Calculated properties

| crystal | symmetry | theory | remark | net magnetization [μB per atom] |
|---|---|---|---|---|
| Sc2Mn5 | P1 | r2SCAN meta-GGA | - | 0.0 |
| V2WO7 | P-1 | r2SCAN+U+rVV10 | - | 0.0 |
| NiAgZnBi2 | R3m, No. 160 | r2SCAN+rVV10 | - | 0.0 |
| W4Tc | I4/m | r2SCAN meta-GGA | - | 0.0 |
| Sr4MgAs8O24I2 | P-3, No. 147 | r2SCAN+rVV10 | - | 0.0 |
| BeGeO3 | Cmcm, No. 63 | r2SCAN meta-GGA | - | 0.0 |
| BaLa3O3 | Pm, No. 6 | r2SCAN meta-GGA | - | 0.0 |
| BaVS3 | Cmcm, No. 63 | r2SCAN+rVV10 | the magnetic order is undecided | 0.0 |
| Ta2WO7 | Immm, No. 71 | r2SCAN+rVV10 | - | 0.0 |
| ZrFe3Co8Al4 | Pm-3m | r2SCAN meta-GGA | - | 1.0 |
| Fe2GaIrO6 | R3, No. 146 | r2SCAN+U | - | 0.0 |
| Mn3Pd | P-4m2, No. 115 | r2SCAN meta-GGA | - | 0.0 |
| Mg2(SO4)S | P21/c | r2SCAN+rVV10 | - | 0.0 |
| Cu6PdAl7Se14 | P-4m2, No. 115 | GGA-PBEsol | - | 0.0 |
| FeGaN2 | I-42d, No. 122 | r2SCAN meta-GGA | - | 0.0 |
| Mg4HgO5 | P21/m | r2SCAN+rVV10 | - | 0.0 |